Computed values

According to DFT (r2SCAN), BaPd2P2 in I4/mmm (remark: doubtful: two programs disagree under PBEsol) has a unit cell dimension c of 11.84 Å. According to DFT (r2SCAN), LaLuCo2Si2 in Imma (uniaxial [100] strain of +1.2%) (remark: doubtful: two programs disagree under PBEsol) has a unit cell dimension c of 14.86 Å and an average lateral strain of -0.365 %.